Simulation summary

* amorphous phase of InGaZnO₄ (270 K/ps quench), O atom (bonded to 1 In and 3 Zn; 3.48 Å from the defect) at an O vacancy (charge 0; the missing O was bonded to 1 In and 2 Zn; nearest metals Zn at 1.4 Å, In at 1.7 Å, Zn at 1.8 Å, In at 3.2 Å and Zn at 3.5 Å): r2SCAN meta-GGA (remark: not checked against measurements; a learned potential made the glass; the structure isn't a minimum in HSE06; with the core hole its sign may differ) O 1s binding energy shift in the initial-state approximation, relative to the O mean in the pristine film 0.09 eV, initial-state O 1s core-level shift (CLS) from the same atom's binding energy in the pristine structure -0.13 eV